Calculated properties

Formula, Symmetry, Case, Theory, Remark, Surface formation energy [J m-2]
Au₂Pd₃Sn₂(0 0 1) surface, No. 12, 13.1 Å film, PET-OMAD-S (machine-learned potential), -, 1.0
Ta₈Co(1 1 0) surface, No. 139, 13.5 Å film, r2SCAN+rVV10, doubtful: it includes the strain energy of another functional's geometry, 3.0
YIrGe(0 1 0) surface, No. 62, 4.3 Å film, HISS, doubtful: it includes the strain energy of another functional's geometry, 1.6
W3Ag2, C2/m, "(001) surface, 7.9 Å film", PBEsol, "doubtful: the cells may differ in a second way, such as a distortion that only some of them made, so their differences needn't come from the stated change", 2.6
Al₆AsSb₅(1 0 0) surface, No. 5, 6.4 Å film, LDA, doubtful: it includes the strain energy of another functional's geometry, 0.7
Hg₂SiTe₄(1 0 1) surface, No. 121, 5.6 Å film, PBEsol, -, 0.2
MnFe3Ni, I4mm, "(110) surface, 3.9 Å film", HSE06, doubtful: it includes the strain energy of another functional's geometry, 1.8
Ag2H2F5, Immm, "(010) surface, 7.2 Å film", PBEsol, -, 0.1
Sc₂FeAg(1 1 0) surface, No. 123, 4.4 Å film, PBEsol, doubtful, 1.4
Na2PdH4, I4/mmm, "(101) surface, 12.3 Å film", LAK, doubtful: it includes the strain energy of another functional's geometry, 0.2
InAl₂Sb₃(1 0 0) surface, No. 5, 13.3 Å film, PBEsol+D3, doubtful: it includes the strain energy of another functional's geometry, 0.7
scheelite-type RbReO₄(0 0 1) surface, -, 16.2 Å film, SevenNet-0 (machine-learned potential), -, 0.1
CsCaSbCl₆(11-20) surface, No. 149, 14.0 Å film, PBEsol, -, 0.2
ScMoB₂(0 1 0) surface, No. 38, 6.5 Å film, HSE06, doubtful: it includes the strain energy of another functional's geometry, 3.4
Au₂ZnAl₂(0 1 0) surface, No. 59, 6.5 Å film, SOGGA, doubtful: it includes the strain energy of another functional's geometry, 1.2
AlBN₂(0 1 0) surface, No. 7, 5.6 Å film, SevenNet-0 (machine-learned potential), -, 1.8
Ti₂RuB₂(1 0 0) surface, No. 127, 8.7 Å film, r2SCAN+rVV10, -, 4.0
Ti₂Mo₃(1 0 0) surface, No. 12, 12.7 Å film, PET-OMAD-S (machine-learned potential), -, 2.3
Pt₈Ag(1 0 0) surface, No. 139, 20.2 Å film, PET-OMAD-S (machine-learned potential), -, 1.9
HfRhGe, P-62m, "(10-10) surface, 22.7 Å film", PET-OMat-S (machine-learned potential), -, 2.0
YScIrNi(1 1 0) surface, No. 216, 4.6 Å film, r2SCAN, -, 1.2
Ni7Cu2, P-62m, "(10-10) surface, 11.7 Å film", PBEsol, -, 2.1
PtAu₄Ag(0 1 0) surface, No. 36, 7.4 Å film, EAM (force field), "doubtful: the cells may differ in a second way, such as a distortion that only some of them made, so their differences needn't come from the stated change", 1.1
Na₄CdAs₂(11-20) surface, No. 166, 12.8 Å film, vdW-DF3-opt1, doubtful: it includes the strain energy of another functional's geometry, 0.4